An iron-on-rhodium substitution (Fe_Rh) in WRh3 (P63/mmc) (substitution level 1/18) was studied in r²SCAN, where its DOS within ~0.4 eV of EF equals 0.645 states/eV per atom, its degree of spin polarisation around EF equals 1.08 %, its net magnetic moment of the simulation cell (spin only) equals 2.14 Bohr magnetons and its largest local magnetic moment (spin contribution) equals 2.542 Bohr magnetons.
Au2Sn3(10-11) surface (R-3c) (11.7-Å-thick slab) was studied in r²SCAN, where its DOS within ~0.2 eV of EF equals 0.441 states/eV per atom.
Within PET-OMat-S (machine-learned potential), a neutral S interstitial in CuHgSI (Pna21) (32-atom cell, from the pure elements) is found to have a defect formation enthalpy ΔHf of 1.08 eV.
Within HSE, neutral interstitial fluorine (F_i) in InCrGaF6 (C2) (vs. pure elements, 27 atoms/cell) is found to have a defect formation enthalpy ΔHf of -3.03 eV.
Ti4MoIr3(100) surface (I4/mmm) (6.6-Å-thick slab) was studied in LDA (remark: doubtful: it includes the strain energy of another functional's geometry), where its surface energy γ equals 2.92 J m-2.
Ta3Mo5 (R3m) was studied in SG4, where its DOS within ~0.4 eV of EF equals 0.573 states/eV per atom.
Within r²SCAN, SrPbCa2Zn2S6 (Amm2) is found to have a crystal density of 4.129 g/cm^3, a ⟨dNN⟩ of 2.529 Å, a lattice parameter a of 10.75 Å, a cell parameter along the b axis of 3.958 Å, a unit cell dimension c of 13.19 Å and an average distance from Pb to its 6 nearest neighbors of 3.047 Å.
Within SevenNet-0 (machine-learned potential), a gallium-on-zinc substitution (Ga_Zn) (next to 4 Se) in HgZnSeTe (P-4m2) (substitution level 1/8) is found to have an energy of substitution of 0.24 eV.
Within r²SCAN, Mg2Y3CrS8 (R-3m) is found to have a lattice parameter a of 7.757 Å and a unit cell dimension c of 18.71 Å.
Rb2WClI2Br3 (Fmm2) was studied in mBEEF, where its volume per atom equals 36.6 A^3/atom.
Neutral hydrogen in an interstitial position (H_i) in Ba6AgN (R-3) (32-atom simulation cell) was studied in r²SCAN, where its max. displacement of host atoms equals 0.208 Å.
C substituting for N (site 6 of 8) in Sc4GaAl3N8 (Cm) (1 in 24) was studied in GGA-PBEsol, where its net magnetic moment of the simulation cell (spin only) equals 1 Bohr magnetons and its largest local magnetic moment (spin contribution) equals 0.458 Bohr magnetons.